DFT results

In2SbAs (P-4m2, no. 115), at 6 GPa | PBE | change in cell volume: -10.44 %